- tetragonal Sc6AlGaO in I-4m2: HSE computed Eg 0.00 eV
- monoclinic Nb2NiBi in P2_1/m: HSE computed Eg 0.00 eV